{"compound": "V_Si near the interface of SiO₂ on the polar faces of 4H-SiC, model 4", "system": "in 4H-SiC, 1.3 Å from C-face SiO₂/4H-SiC(0001̄) interface 2, site coordinated by 4 C", "method": "HISS", "remark": "one site in one model; a metastable level in HSE06; the defect moves or rebonds away from this site; includes a wider rearrangement of the stack; its rebonding leaves an atom further out short of a bond; not converged with the cell's size; the same calculation in HSE06 missed its lab check", "E(+1/0) − EV in terms of the 4H-SiC valence band edge [eV]": 3.00}
{"compound": "Si vacancy near the Al₂O₃/4H-SiC(0001) interface", "system": "Al₂O₃ on Si-face 4H-SiC(0001), interface 1, 5.9 Å deep in the 4H-SiC, site with 4 C neighbours", "method": "HSE06", "remark": "one site in one model; a metastable level; the defect moves or rebonds away from this site; this method missed its lab check", "E(+1/-1) − EV in terms of the 4H-SiC valence band edge [eV]": 2.05}